Task: estimate the r2SCAN+rVV10 result for UO<sub>2</sub>(OH)<sub>2</sub>·H<sub>2</sub>O (space group Cm, No. 8).
Answer: density 4.59 g/cm³, energy above competing phases 64 meV/atom and cohesive energy 4.84 eV/atom
When UO3(H2O)2 (schoepite, Pbca) is measured, the density is 4.83 g/cm³ (X-ray density from cell).

Task: estimate the DFT-r2SCAN result for CsBiF6 (space group Fm-3m).
Answer: density 3.04 g/cm³, energy above competing phases 38 meV/atom and cohesive energy 3.40 eV/atom

Task: estimate the r2SCAN+U result for VMoF<sub>5</sub> (space group C2/c, No. 15).
Answer: calculated band gap 2.72 eV

Q: What does r2SCAN+rVV10 give for PbBrCl (space group Pnma, No. 62)?
A: The calculated least direct gap is 4.03 eV.

Task: estimate the DFT-r2SCAN result for LiIrTl<sub>2</sub>H<sub>6</sub> (space group P-3m1, No. 164).
Answer: net moment 0.00 μB/atom

Q: What does DFT-r2SCAN give for Na5Mn6Sb4As2 (space group Cmm2)?
A: The volume is 24.1 Å³/atom.

Task: estimate the DFT-r2SCAN result for NaSi2BO6 (space group C2).
Answer: calculated least direct gap 6.44 eV

Task: estimate the DFT-r2SCAN result for hexagonal EuCl<sub>3</sub>.
Answer: density 4.25 g/cm³ and cohesive energy 3.79 eV/atom
In experiments on EuCl3 (P63/m), the density is 4.471 g/cm³ (308 K).

Task: estimate the DFT-r2SCAN result for RbBaAuO<sub>2</sub> (space group Cmcm, No. 63).
Answer: energy of formation -1.70 eV/atom

Task: estimate the DFT-r2SCAN result for Co<sub>2</sub>Be<sub>7</sub>Si<sub>2</sub> (space group Pm, No. 6).
Answer: volume 8.7 Å³/atom

Task: estimate the r2SCAN+rVV10 result for CsAu<sub>3</sub>S<sub>2</sub> (space group P-3m1, No. 164) (gap: HSE06, wavelength: 1550, thickness: 500).
Answer: calculated Kane energy of the transition across the least direct gap 3.63 eV

Task: estimate the DFT-HSE06 result for GaAl3As4 (space group P-4m2).
Answer: calculated least direct gap 2.07 eV
As measured, Ga0.25Al0.75As (alloy, F-43m) has a smallest direct gap of 2.42 eV (300 K, Schottky barrier photoresponse).

Task: estimate the a test of r2SCAN's magnetic order (no splitting calculated) result for AlRuO<sub>4</sub> (space group Pnc2, No. 30).
Answer: mean altermagnetic splitting in HSE06 0.000 eV

Q: What does DFT-r2SCAN give for TiNi<sub>2</sub>Si<sub>2</sub> (space group I4/mmm, No. 139) (spin-unpolarized)?
A: The volume is 12.7 Å³/atom.

Q: What does DFT-r2SCAN give for CsLiHgS<sub>2</sub> (space group I-4m2, No. 119)?
A: The energy of formation is -1.05 eV/atom.

Q: What does DFT-r2SCAN give for Th<sub>2</sub>Ir<sub>2</sub>C (space group P-3m1, No. 164)?
A: The volume is 21.0 Å³/atom.